At the RPBE level, Li2AgBi (space group Pm-3m, cubic) (remark: doubtful: it includes the strain energy of another functional's geometry) shows an energy relative to the Fm-3m order of 53.34 meV/atom. At the PBE level, ordered Ba0.5Ca0.5TiO3 (space group P4/mmm, tetragonal) (P4/mmm site ordering, fraction of unlike pairs = 33%) (remark: doubtful: it includes the strain energy of another functional's geometry) shows an energy relative to the Fm-3m order of -17.61 meV/atom.